Crystal & Case & Theory & Remark & Minimum Si–Si bond length [Å] & Largest bonded Si–Si distance [Å] & d(Si–F_ads) [Å] \\
\hline
Cl/Si(100)-(2×1) (1 ML, one Cl per dimer atom) & surface Si atom (bonded to 3 Si, and to F of the adsorbate; 2.0 Å below the adsorbate-free surface's top heavy atom) beside reacted TaF5 (turned into ClF5Ta (with Cl from the slab, on Si)), surface concentration Γ = 0.85 nm⁻² & r2SCAN+rVV10 & other products may be lower & 2.35 & 2.45 & 1.67 \\